Calculated properties

Rb₄Au₄Se₂TeS in No. 44, under 2 GPa pressure by r2SCAN → a-axis length 6.624 Å, b-axis lattice constant 13.24 Å, cell length c 8.286 Å, ρ_calc 6.615 g/cm³, average nearest-neighbor distance ⟨d_NN⟩ 2.731 Å, d_min(Te–first shell) 2.580 Å
YNbN₂ in No. 194, (0001) in-plane biaxial strain of +4.5% by optB86b-vdW → E(ε) − E(0) 71.51 meV/atom, avg. in-plane stress (+ = tension) 19.95 GPa
FeRh2In in R-3m, +1% biaxial strain in the (0001) plane by r2SCAN (remark: not the ground state) → magnetic moment 0.00 μB/atom
MnRhF₆ in No. 148 by PET-OMat-S (machine-learned potential) (remark: not the ground state) → bulk modulus B_0 21 GPa
Ca₄Si₂Se₇S in No. 6, (100) in-plane biaxial strain of +0.8% by HSE06 → theoretical minimum direct band gap 3.368 eV
Y₂LuAlO₆ in No. 148, (10-10) in-plane biaxial strain of -2% by PBEsol → low-frequency dielectric constant 19.5
Ba₂SnO₄ in No. 55 by PBEsol (remark: without LO-TO splitting) → highest optical phonon frequency at Γ 564 cm⁻¹
Mg3HgS4 in Cmmm by PET-OMat-S (machine-learned potential) → formation enthalpy -1.01 eV per atom